Calculated properties

In (indium) (#142) / DFT (r2SCAN) / average Bader charge of In: 0.00 e
LaCuAg2 (#15) / DFT (r2SCAN) / average Bader charge of La: 1.45 e / average Bader charge of Cu: -0.37 e / average Bader charge of Ag: -0.54 e
PaZrMoO6 (P-31c) / r2SCAN+U / average Bader charge of Pa: 2.93 e / average Bader charge of Zr: 2.63 e / average Bader charge of Mo: 2.05 e / average Bader charge of O: -1.27 e
Ag2SbTe5 (#2) / r2SCAN+rVV10 / average Bader charge of Ag: 0.14 e / average Bader charge of Sb: 0.37 e / average Bader charge of Te: -0.13 e
C12H14O3 (#2) / r2SCAN+rVV10 / average Bader charge of C: 0.22 e / average Bader charge of H: 0.06 e / average Bader charge of O: -1.18 e
Ta6WAl (Pm-3) / DFT (r2SCAN) / average Bader charge of Ta: 0.22 e / average Bader charge of W: -1.25 e / average Bader charge of Al: -0.05 e
C10H7Br5O2 (#9) / r2SCAN+rVV10 / average Bader charge of C: 0.20 e / average Bader charge of H: 0.06 e / average Bader charge of O: -1.19 e / average Bader charge of Br: 0.00 e
La6BiAs3Te2 (#12) / r2SCAN+rVV10 / average Bader charge of La: 1.60 e / average Bader charge of Bi: -1.55 e / average Bader charge of As: -1.78 e / average Bader charge of Te: -1.35 e
VRuAg2 (#129) / DFT (r2SCAN) / average Bader charge of V: 0.80 e / average Bader charge of Ru: -0.75 e / average Bader charge of Ag: -0.03 e
Mg3TiZn8 (#156) / DFT (r2SCAN) / average Bader charge of Mg: 1.56 e / average Bader charge of Ti: 1.06 e / average Bader charge of Zn: -0.72 e
Cu2MnGaSe4 (#82) / DFT (r2SCAN) / average Bader charge of Cu: 0.47 e / average Bader charge of Mn: 1.11 e / average Bader charge of Ga: 1.06 e / average Bader charge of Se: -0.78 e
CrCoAs2 (#31) / DFT (r2SCAN) / average Bader charge of Cr: 0.96 e / average Bader charge of Co: 0.25 e / average Bader charge of As: -0.61 e